DFT results

Q: What does DD-PBE0 give for In2S5Sn (space group P1)?
A: The calculated maximum gap around the Fermi energy is 2.995 eV and the calculated highest occupied to lowest unoccupied eigenvalue gap is 2.995 eV.